Computed values

crystal & symmetry & functional & result \\
\hline
Cs3AsF6 & Fm-3m & r2SCAN & volume 23 Å³/atom \\
In$_{2}$AlBSb$_{4}$ & No. 38 & PET-MAD-S 1.6 (machine-learned potential) & shear modulus (Hill average) 26.85 GPa; Young's modulus (Hill average) 68.79 GPa; Poisson's ratio (Hill average) 0.281; Vickers hardness (empirical estimate) 4.054 GPa; longitudinal speed of sound in a polycrystal 4.026 km/s; transverse speed of sound in a polycrystal 2.221 km/s \\